β-Si3N4 (P63/m), Ir on Si's site, charge -2, spin 1/2, about C1 symmetry, nucleus: N with 3 Si at 1.73 to 1.78 Å, 3.09 Å from the atom with the most spin by r²SCAN on HSE06 geometries (remark: the ground state is unsure; in a test radical the isotropic part was over 25% off the all-electron value) → ¹⁴N Fermi contact hyperfine constant 16.4 MHz, axial part b of the ¹⁴N hyperfine interaction (A∥ = a_iso + 2b) 2.44 MHz
a-Ga-Zn-O (cation ratio Ga:Zn = 5:1), O atom (neighbours Ga at 1.86 Å (which has 4 O), Ga at 1.89 Å (4 O), Zn at 1.99 Å (4 O); 2.47 Å from the defect) at an O vacancy (charge +2; the missing O was bonded to 2 Ga and 1 Zn; nearest metals Zn at 2.1 Å, Ga at 2.4 Å, Ga at 2.6 Å, Ga at 2.9 Å and Ga at 3.2 Å) by LAK with a full core hole on r²SCAN geometries (remark: such values missed their lab check; a learned potential made the glass) → ΔE_onset (O K-edge XAS, relative to the same atom without the defect) -0.01 eV, defect-induced shift of the same atom's O K-edge absorption centroid -0.39 eV
reaction Si(OH)₃-Si(SiH₃)₃ + HF₂⁻ (Si-Si cleavage, aqueous, Si cluster model), 3 further explicit waters, etchant at 1 mol/L, associative path by ωB97M-V/C-PCM//B3LYP-D4 (remark: this method missed its lab check) → G_rel of the product complex (25 °C, reference: infinitely separated reactants) -97.8 kJ mol⁻¹
amorphous oxide with a metal composition of In:Ga:Zn = 5:1:6, O atom (bonded to 2 In and 2 Zn; 3.49 Å from the defect) at an O vacancy (charge +2; the missing O was bonded to 1 In, 1 Ga and 2 Zn; nearest metals Zn at 1.9 Å, Zn at 2.2 Å, Ga at 2.4 Å, In at 2.6 Å and Zn at 3.1 Å) by HSE06 on r²SCAN geometries (remark: such values missed their lab check; a learned potential made the glass) → electric quadrupole coupling constant C_Q of the O-17 nucleus 2.23 MHz
β-Ga₂O₃:Re (C2/m) with [Re] = 1.6×10²¹ cm⁻³ (4.17% of the Ga sites), periodic array of neutral dopants, site beside 6 O, at the undoped r2SCAN lattice, site symmetry m, no spin-orbit coupling by HSE06 on r²SCAN geometries (remark: not checked against measurements) → calculated centre of gravity of the minority-spin impurity band in the band gap above the top of the valence band 4.04 eV, calculated lower edge of the spin-down (minority) in-gap impurity band relative to E_V 3.97 eV, calculated in-gap impurity band (IB) upper edge for minority spin (VBM = 0) 4.08 eV, minority-spin (↓) in-gap IB filling 100 %, Re character of the minority-spin in-gap impurity band 83 %, contribution of the atoms neighboring Re to the minority-spin in-gap impurity band 7 %
SiO₂ (amorphous, free surface OH: 1.4 nm⁻²), etch step (*O)2SiF2 + HF(g) → (*O)SiF3 + *OH (HF breaking the Si-O back bond, with a neighbouring group of the surface as the proton's relay; once the site has reacted with 1 HF), at the Si that starts bonded to F at 1.58, F at 1.58, O at 1.59 and O at 1.61 Å, whose 1.61 Å bond breaks, 1.45 nm² cell by r²SCAN+rVV10 (remark: one patch of a glass that a learned potential made; one site of one small amorphous model; other bonds change too; the surface is metastable, as it has a lower form) → ΔZPE‡ (relative to the adsorbed state) -0.02 eV, zero-point correction to the barrier measured from the separated reactants 0.06 eV, zero-point energy correction to the reaction energy relative to the separated reactants 0.08 eV
a-In-Zn-O (cation ratio In:Zn = 1:3), O atom (bonded to 4 Zn; 3.85 Å from the defect) at interstitial H (charge +1; as a hydroxyl; nearest metals Zn at 2.3 Å, In at 2.5 Å, In at 2.5 Å, In at 2.7 Å and In at 2.8 Å) by r²SCAN (remark: such values missed their lab check; a learned potential made the glass) → electric quadrupole coupling constant C_Q of the O-17 nucleus 1.54 MHz, η (EFG) 0.51
beryllium-doped wurtzite ZnO (8.33% of cation sites), (0001) film at +3% biaxial strain, one quasi-random Zn44Be4O48 cell by PBEsol (remark: not checked against measurements) → static dielectric constant in the c-plane, strain-clamped 10.50, static relative permittivity ε_r along c at constant strain 11.35
α-Al2O3 (R-3c), C on O's site next to Y on Al's site, charge +3, C1 symmetry, local vibrational mode: the 2nd highest of 2, mainly a stretch of O-C by r²SCAN → fraction of the mode's kinetic energy localized on the defect's C atom 0.55, fractional contribution to the kinetic energy of the mode from one oxygen atom located 1.44 Å from the defect carbon 0.22, fractional contribution to the kinetic energy of the mode from one oxygen atom located 1.41 Å from the defect carbon 0.03, angle between the c axis and the displacement of the defect C atom 57 deg
stibnite antimony(III) sulfide, C_S, on the 4c site with 3 Sb neighbours at a mean 2.72 Å by HSE06 → r_min(C–S), charge state q = +6 1.63 Å, C displacement from the ideal lattice site, charge state +6 2.68 Å, r_min(C–S), charge state q = +2 1.78 Å, C displacement from the ideal lattice site, charge state +2 2.90 Å, r_min(C–S), charge state q = 0 1.81 Å, C displacement from the ideal lattice site, charge state 0 1.24 Å
reactant complex of the gas-phase ligand exchange Al(CH3)2Cl + Si(CH3)3(N(CH3)2) → Al(N(CH3)2)(CH3)2 + SiCl(CH3)3, singlet by PW6B95-D3(BJ)//ωB97X-D3(BJ) (remark: not checked against measurements) → H_rel (298 K, separated reactants as zero) -120.1 kJ mol⁻¹
formation of solid tungsten from WCl₆(g) and 3 H₂(g) with release of 6 HCl(g) by rev-vdW-DF2 (remark: this method missed its lab check, putting depositions too far uphill) → electronic reaction energy ΔE_r 1.27 eV, ΔG at 200 °C with each gas at 1 bar -0.30 eV, ΔG at 300 °C with each gas at 1 bar -0.63 eV, ΔG at 400 °C with each gas at 1 bar -0.95 eV
antipolar orthorhombic (Pbca) Hf₀.₅Zr₀.₅O₂ doped with 3.12 cat.% Zn, charge-compensated by oxygen vacancies on 1.56% of the O sites, clamped to the polar phase's (001) plane at 0% biaxial strain, in its own lowest orientation, one quasi-random Zr16Hf15ZnO63 cell by LDA (remark: not checked against measurements) → relative energy with respect to the ferroelectric Pca2_1 film -10.0 meV per formula unit
amorphous La₂Hf₂O₇ with one added Ru atom, charge +1, mean over cells by DD-PBE0 on r²SCAN geometries (remark: not checked against measurements; a learned potential made the glass; a lower path may be missing) → energy barrier to migrate 10 Å from the most stable site 2.28 eV
a-In-Ga-O (cation ratio In:Ga = 1:2), Ga atom (bonded to 4 O at 1.83 to 1.87 Å), defect-free, quenched sample 5 by HSE06 on r²SCAN geometries (remark: such values missed their lab check; a learned potential made the glass) → ⁷¹Ga quadrupolar coupling constant C_Q 27.0 MHz
m-Hf₀.₅Zr₀.₅O₂ (001) slab in vacuum (P21/c, 6 cation layers), Hf and Zr in alternate planes, 2×1 cell, bare, doped with 1 Ca for Hf and 1 O vacancy per 53 Å² cell, dopants in the outermost cation layer at the face with the lower vacuum level before doping by r²SCAN on r²SCAN+rVV10 geometries (remark: the same calculation in r2SCAN+rVV10 missed its lab check) → E_seg(Ca) vs. slab center, negative means segregation is favored -1.940 eV per Ca